Simulation summary

Fe4La2Ba6O15 [Cc], point defect Au_i
functional: r2SCAN+U
binding energy for single-Au insertion: -2.84 eV
relaxation volume of one Au interstitial: 25.9 Å3
Δμ_tot of the cell upon incorporation of a single Au atom: -1 μB

Hf2B3 [Cmcm], interstitial Au
functional: r²SCAN
remark: with one B atom pushed out of its site, with the framework broken
binding energy for single-Au insertion: -4.89 eV